Calculated properties

When BeHg3S4 in I-42m is calculated with r2SCAN+D3(BJ), the calculated band gap is 0.83 eV.